Computed values

amorphous HfO<sub>2</sub> with 6.7 OH/nm², (cyclopentadienyl)tris(dimethylamido)hafnium adsorbed on a full inhibitor layer of trichloro(propyl)silane (bound by Si(nPr)Cl3 + H* → SiC3H7Cl2* + HCl; 2.5 per nm²), surface cell area 1.19 nm²
functional: optB88-vdW//r²SCAN+rVV10
remark: not checked against measurements; one patch of a glass that a learned potential made
energy of molecular adsorption, with negative values meaning bound: -1.08 eV

amorphous Si<sub>3</sub>N<sub>4</sub> film surface with NH<sub>2</sub> and NH site densities of 4.3 and 4.3 nm⁻², respectively, WF6 adsorbed, surface cell area 1.16 nm²
functional: HSE06-D3(BJ)//r²SCAN+rVV10
remark: not checked against measurements; one patch of a glass that a learned potential made; the adsorbed molecule has a nearly broken bond; the slab has a lower form
energy of molecular adsorption, with negative values meaning bound: -1.27 eV

clean Cu(111) surface, HfCl4 adsorbed on a full inhibitor layer of 1-hexyne (bound by BuCCH → C6H9* + ½ H2; 6.1 per nm²), surface cell area 1.48 nm²
functional: optB88-vdW//r²SCAN+rVV10
remark: not checked against measurements
energy of molecular adsorption, with negative values meaning bound: -0.43 eV

bare W(110), (1-ethyl-1,4-cyclohexadiene)(ethylbenzene)ruthenium adsorbed, 1.13 nm² cell
functional: RPBE//r²SCAN+rVV10
remark: not checked against measurements; crowded by its periodic images; the adsorbed molecule has a nearly broken bond
energy of molecular adsorption, with negative values meaning bound: -1.22 eV

bare Pt(111), MoO2Cl2 adsorbed on a full inhibitor layer of trimethoxy(propyl)silane (bound by Si(nPr)(OMe)3 → SiC6H15O3* + ½ H2; 1.8 per nm²), 1.67 nm² cell
functional: rev-vdW-DF2//r²SCAN+rVV10
remark: not checked against measurements
energy of molecular adsorption, with negative values meaning bound: -0.44 eV

non-crystalline RuO<sub>2</sub> skin on Ru(0001) carrying 3.8 OH groups per nm² (native oxide of ruthenium, modelled), MoCl5 adsorbed, surface cell area 1.57 nm²
functional: r²SCAN+rVV10
remark: not checked against measurements; includes a change of the surface's moments; includes a rearrangement of the surface; one patch of a glass that a learned potential made
energy of molecular adsorption, with negative values meaning bound: -2.69 eV

(111)-oriented TiN terminated by a full monolayer of fluorine instead of the next plane of nitrogen, tricarbonyl(trimethylenemethane)ruthenium adsorbed, surface cell area 0.93 nm²
functional: r²SCAN+rVV10
remark: not checked against measurements
energy of molecular adsorption, with negative values meaning bound: -0.44 eV

amorphous SiO<sub>2</sub> with 4.1 OH/nm², MoCl5 adsorbed on a full inhibitor layer of acetic acid (bound by AcOH + OH* → C2H3O2* + H2O; 3.4 per nm²), surface cell area 1.45 nm²
functional: r²SCAN+rVV10
remark: not checked against measurements; one patch of a glass that a learned potential made; the slab has a lower form
energy of molecular adsorption, with negative values meaning bound: -1.18 eV

amorphous Al<sub>2</sub>O<sub>3</sub> with 7.2 OH/nm², MoCl5 adsorbed on a full inhibitor layer of 1-octanethiol (bound by OctSH + OH* → C8H17S* + H2O; 4.5 per nm²), surface cell area 1.11 nm²
functional: rev-vdW-DF2//r²SCAN+rVV10
remark: not checked against measurements; one patch of a glass that a learned potential made; the slab has a lower form
energy of molecular adsorption, with negative values meaning bound: -0.45 eV

clean Ru(0001) surface, (1-ethyl-1,4-cyclohexadiene)(ethylbenzene)ruthenium adsorbed on a full inhibitor layer of butylphosphonic acid (bound by BuPO3H2 → PC4H10O3* + ½ H2; 5.7 per nm²), surface cell area 1.57 nm²
functional: optB88-vdW//r²SCAN+rVV10
remark: not checked against measurements; crowded by its periodic images; the reference layer relaxed to a lower form
energy of molecular adsorption, with negative values meaning bound: -1.03 eV

amorphous TiO<sub>2</sub> with 4.1 OH/nm², tetrakis(dimethylamido)hafnium adsorbed on a full inhibitor layer of ethanol (bound by EtOH + OH* → C2H5O* + H2O; 4.1 per nm²), less one molecule per cell,, surface cell area 1.46 nm²
functional: HSE06-D3(BJ)//r²SCAN+rVV10
remark: not checked against measurements; one patch of a glass that a learned potential made
energy of molecular adsorption, with negative values meaning bound: -1.75 eV

Si(100)(2×1) saturated with one NH<sub>2</sub>/H pair per dimer (all NH<sub>2</sub> on one side of the row), butanethiol adsorbed, surface cell area 1.18 nm²
functional: HSE06-D3(BJ)//r²SCAN+rVV10
remark: not checked against measurements
energy of molecular adsorption, with negative values meaning bound: -0.61 eV

hydroxylated monoclinic ZrO2(-111), with 4.5 bridging OH per nm², H2 adsorbed on a full inhibitor layer of bis(dimethylamino)dimethylsilane (bound by SiMe2(NMe2)2 + H* → SiC4H12N* + C2H7N; 2.3 per nm²), 1.33 nm² cell
functional: rev-vdW-DF2//r²SCAN+rVV10
remark: r2SCAN+rVV10 missed its lab check on layers' densities and losses
energy of molecular adsorption, with negative values meaning bound: -0.08 eV

clean Co(0001) surface, bis(cyclopentadienyl)cobalt adsorbed on a full inhibitor layer of (dimethylamino)trimethylsilane (bound by SiMe3(NMe2) → SiC5H14N* + ½ H2; 2.0 per nm²), less one molecule per cell,, surface cell area 1.47 nm²
functional: optB88-vdW//r²SCAN+rVV10
remark: not checked against measurements
energy of molecular adsorption, with negative values meaning bound: -1.36 eV

amorphous Si<sub>2</sub>N<sub>2</sub>O (1.7 NH<sub>2</sub>/nm², 3.4 OH/nm², 3.4 NH/nm²), aniline adsorbed, surface cell area 1.18 nm²
functional: HSE06-D3(BJ)//r²SCAN+rVV10
remark: not checked against measurements; one patch of a glass that a learned potential made; the slab has a lower form
energy of molecular adsorption, with negative values meaning bound: -0.91 eV

clean Mo(110) surface, MoF6 adsorbed, surface cell area 1.12 nm²
functional: RPBE//r²SCAN+rVV10
remark: not checked against measurements
energy of molecular adsorption, with negative values meaning bound: -1.41 eV